DFT results

compound & symmetry & system & method & remark & work function [eV] \\
\hline
Al$_6$CoRh$_2$Ru$_3$ & Immm & (001) facet, film 18.8 angstroms in thickness & HSE03 & - & 4.72 \\
Ca$_3$GaZn$_2$ & P$\bar{3}$m1 & (10$\bar{1}$0) facet, film 13.3 angstroms in thickness & DFT (PBEsol) & - & 3.12 \\
As$_2$Ni$_7$Ta & I4/mmm & (100) facet, film 3.7 angstroms in thickness & SOGGA & - & 4.56 \\
Ga$_3$NbZr$_4$ & I4/mcm & (101) facet, film 7.0 angstroms in thickness & DFT (PBEsol) & - & 3.79 \\
gadolinium tritelluride & - & substitutional I impurity at the Te site (6-fold site) in a sheet, 1/24 substitution & HSE06 hybrid DFT & doubtful & 4.99 \\
Y2FeGa6 & Fm-3m & (111) surface, 9.9 Å film & r2SCAN meta-GGA & - & 4.27 \\
Fe4CoSi & - & (101) film, about 11 Å thick (on the ordered crystal's own axes), with Mn for the outermost Fe & HSE06 hybrid DFT & doubtful & 3.41 \\
Ti2Mo2CN & Imm2 & (010) surface, 4.2 Å film & DFT (PBEsol) & - & 3.85 \\
CaIrSn & P$\bar{6}$2m & (10$\bar{1}$0) facet, film 12.4 angstroms in thickness & r2SCAN meta-GGA & - & 2.97 \\
GeTi$_2$ & - & (10-10) film, thickness ~12 Å, W replacing the outermost Ti atoms & mBEEF & - & 4.65 \\
HfMnRhTi & P4mm & (110) facet, film 4.4 angstroms in thickness & r2SCAN+rVV10 & doubtful & 4.18 \\
InNb$_8$ & I4/mmm & (110) facet, film 6.9 angstroms in thickness & r2SCAN+rVV10 & - & 4.64 \\
Pd$_2$Ti$_3$ & P4/mmm & (101) facet, film 8.4 angstroms in thickness & DFT (PBEsol) & - & 4.07 \\
GeIrZn$_2$ & P6$_3$/mmc & (0001) facet, film 4.1 angstroms in thickness & HSE06 hybrid DFT & doubtful & 3.44 \\
Zr2Ta3Ge4 & P21/c & (010) surface, 3.5 Å film & BEEF-vdW & - & 4.27 \\
Mn3Ga2Al & Cmmm & (010) surface, 11.4 Å film & HSE06 hybrid DFT & - & 4.35 \\